First-principles data

V_Si near the SiO2/Si0.25Ge0.75(001) interface (Si0.25Ge0.75 strain-relaxed) (layer: amorphous SiO2, distance from interface 1: 0.2 Å, bonded atoms: 2 O + 2 Si) was studied in r2SCAN (remark: one site in one model; one charge is only metastable; the defect moves or rebonds away from this site; includes a wider rearrangement of the stack; the same calculation in HSE06 missed its lab check), where its transition level above valence band of Si0.25Ge0.75 (0/-1) equals 0.75 eV.